According to PET-OMAD-S+D3(BJ) (machine-learned potential), ordered In₀.₈Al₀.₂P₀.₆As₀.₄ [R3m, No. 160] has a formation energy of -0.19 eV/atom. At the DFT-PBEsol level, the (001) facet of clinoenstatite-type MgGeO₃ (7.6 Å film) (remark: doubtful: the cells may differ in a second way, such as a distortion that only some of them made, so their differences needn't come from the stated change) shows an ionization energy of 6.64 eV. According to optB88-vdW, B substituting for Si in WSiC2 [R3m] (1 in 7) has a density of states within about 0.4 eV of the Fermi level of 0.362 states/eV per atom. At the DFT-PBEsol level, S_{Se} (site 4 of 4) in ordered Hf₀.₅Zr₀.₅Se₂ [P-3m1, No. 164] (1 in 24) (remark: doubtful: it includes the strain energy of another functional's geometry) shows a substitution energy of -0.49 eV. According to HSEsol, the (11-20) facet of ordered Mg₀.₅Hg₀.₅Se₀.₅Te₀.₅ [P3m1, No. 156] (4.4 Å film) has a calculated band gap of 2.87 eV. According to DFT-PBE, TiGeSi [P2/c, No. 13] has a volume of 15.2 Å³/atom. According to DFT-PBE, VZrHf₂N₄ [Cmmm, No. 65] (remark: doubtful: it includes the strain energy of another functional's geometry) has a formation energy of -1.54 eV/atom. At the DFT (LDA) level, neutral V_{P} (next to 4 Al) in Al₃In₃P₂Sb₄ [P3m1, No. 156] (36-atom cell, from the pure elements) (remark: doubtful: it includes the strain energy of another functional's geometry) shows a formation energy of 3.10 eV. At the DFT-PBE level, the (11-20) facet of BiIn [P6₃/mmc, No. 194] (4.3 Å film) shows a work function of 4.50 eV. According to DFT-PBEsol, neutral Hᵢ in ZnNiCaP₂ [I-4m2, No. 119] (25-atom cell) has a density of states within about 0.4 eV of the Fermi level of 0.347 states/eV per atom. According to BLYP, a free-standing 2D crystal of BiAgPCl (under +1% of biaxial strain in its plane) (remark: doubtful) has an electron affinity of 3.54 eV. According to DFT-PBEsol, AgSbTeSe [I-4m2, No. 119] has a density of states within about 0.4 eV of the Fermi level of 0.378 states/eV per atom. Measurements on Te (P3121) find an ionisation energy of 4.9 eV (photoemission threshold). At the DFT (LDA) level, the (0001) facet of trigonal Te (6.0 Å film) shows an ionization energy of 5.52 eV. According to DFT-PBEsol, the (001) surface of MgHfTiO5 [C2/m] (10.1 Å film) has a mean distance to the nearest neighbour of 1.923 Å, a distance between the film's outermost nuclei of 9.338 Å and a shortest distance between two atoms of 1.847 Å. At the DFT-PBE level, PrCd₂Mg [Fm-3m, No. 225] shows an elastic constant C44 of 32.23 GPa, a largest spin moment on one atom of 2.098 μB, an energy of mixing from Mg3Pr and Cd3Pr in the Fm-3m structure of -99.51 meV/atom, a Poisson's ratio (Hill average) of 0.293, a longitudinal speed of sound in a polycrystal of 3.486 km/s and a transverse speed of sound in a polycrystal of 1.887 km/s. According to DFT-PBEsol, the (100) surface of SrBiO2I [Cmcm] (8.8 Å film) has a surface energy of 0.92 J/m2. According to DFT-r2SCAN, the (100) facet of Cu₂ThGe₂ [I4/mmm, No. 139] (8.3 Å film) has a work function of 4.09 eV. At the DFT-PBE level, AlInO₃ [R-3c, No. 167] shows a shear modulus (Hill average) of 54.27 GPa, a Young's modulus (Hill average) of 143.9 GPa, an elastic constant C11 of 274.1 GPa, an elastic constant C12 of 140.1 GPa, an elastic constant C13 of 84.16 GPa and an elastic constant C33 of 153.5 GPa. According to DFT-PBEsol, Sb_{Se} in ordered SnS₁.₅Se₀.₅ [Ima2, No. 46] (1 in 4) has a lattice constant a of 7.408 Å, a lattice constant b of 10.64 Å, a lattice constant c of 7.283 Å, a mean distance from the doped site to its 3 nearest neighbours of 2.983 Å and a change in volume per atom of -0.158 %. When Au (Fm-3m) is measured, the mean surface energy is 1.41 J/m² (at melting point, in vacuum, zero creep). According to r²SCAN+SOC, the (110) facet of Au [Fm-3m, No. 225] (4.3 Å film) (remark: doubtful: it includes the strain energy of another functional's geometry) has a surface energy of 1.17 J/m2. According to r²SCAN+rVV10, the (110) surface of Ni2Al5 [C2/m] (10.6 Å film) (remark: doubtful: it includes the strain energy of another functional's geometry) has a surface energy of 1.68 J/m2. According to DFT-r2SCAN, ordered Al₀.₅Ga₀.₅P [P-4m2, No. 115] has a highest zone-centre vibration of the computed cell of 439.4 cm⁻¹ and an energy of mixing from GaP and AlP in the F-43m structure of 3.595 meV/atom. According to rev-vdW-DF2, Mo₂WTaS₈ [Cm, No. 8] has a density of states within about 0.4 eV of the Fermi level of 0.279 states/eV per atom. At the revTPSS level, TiHfC [R3m, No. 160] (under +0.5% of biaxial strain in the (0001) plane) shows a density of states within about 0.4 eV of the Fermi level of 0.557 states/eV per atom. According to PBE+D3, a free-standing 2D crystal of BiSbS₂I₂ [Pmn2₁, No. 31] (2 layers) has a calculated band gap of 1.50 eV. At the HSE06@PBE level, the (100) facet of SnHfS₄ [P2₁, No. 4] (18.6 Å film) shows a calculated smallest direct gap of 1.386 eV. According to RPBE, the (110) facet of Au₂NiPd [P4/mmm, No. 123] (6.2 Å film) has a density of states within about 0.2 eV of the Fermi level of 1.294 states/eV per atom, a spin polarisation near the Fermi level of -73.80 % and a largest spin moment on one atom of 0.704 μB. According to PBE+D3(BJ), Y2BNBr2 [Cm] has a mean spacing of the layers of 9.885 Å. At the DFT-PBEsol level, Al₂GaScO₆ [R3, No. 146] shows a lattice constant a of 4.958 Å and a lattice constant c of 13.51 Å. At the PET-OMAD-S (machine-learned potential) level, a neutral In-on-As antisite (site 1 of 2) in In3PAsSb [Pm] (24-atom cell, from the pure elements) shows a formation energy of 1.74 eV. At the DFT-PBE level, Al₂NiCo [P2₁, No. 4] shows a formation energy of -0.51 eV/atom. According to DFT-PBEsol, the (0001) facet of corundum V₂O₃ [R-3c, No. 167] (4.7 Å film) has a surface energy of 1.88 J/m2.